{"formula": "thermal ALD of IrAl on Al/Ir-terminated IrAl(110) from Ir(acac)(CO)2, then AlH3(N(CH3)3)", "case": "doses: 10 Pa for 2 s then 100 Pa for 10 s, with 5 s purges, acac: acetylacetonate", "xc": "a mean-field microkinetic model on RPBE//rev-vdW-DF2 (worse than guessing on published processes)", "remark": "this model missed its lab check; growth from the precursor alone may be false; the model has no sink for the precursor's carbon, so any that stays limits growth; the cycles deposit an excess of the co-reactant's metal, off the film's composition, with solid Al2O3 favoured; the co-reactant alone keeps depositing its own metal", "net Al deposition per ALD cycle at 200 °C [atoms/nm²]": 2400, "net Ir deposition per ALD cycle at 200 °C [atoms/nm²]": 0.40}
{"formula": "Al atom occupying an W site in amorphous W36Si14N50", "case": "mean over sites", "xc": "r2SCAN", "remark": "a learned potential made the glass", "Bader charge of Al [e]": 2.28, "Bader volume of Al [Å³]": 5.0, "magnetic moment of Al [Bohr magnetons]": 0.0, "nearest-neighbor distance of Al [Å]": 1.89}
{"formula": "gas-phase reaction Pb(NEtMe)2 → PbH(NEtMe) + MeN=CHMe", "xc": "PBE0-D3(BJ)", "remark": "not checked against measurements", "one-step enthalpic barrier at 298 K [kJ/mol]": 110.1, "ΔS^‡ for one step at 298 K, 1 bar [J/(mol K)]": 1}
{"formula": "MgO", "sg": "Fm-3m", "case": "C migration by the vacancy mechanism, path: the lowest for long-range travel, on O's site, paired with a vacancy of O, charge 0", "xc": "PBEsol", "remark": "a change of spin could lower the barrier; not checked against measurements", "activation energy for migration [eV]": 3.54, "pressure derivative of the migration barrier, dE_m/dP [Å³]": 9.2}